Simulation summary

According to r²SCAN, Cu3GaS4 (Pmn2_1) has a total magnetic moment per atom of 0.0 μB/atom.

At the r²SCAN+U level, V4O9 (Pnma) (remark: the magnetic order is undecided) shows a total magnetic moment per atom of 0.2 μB/atom.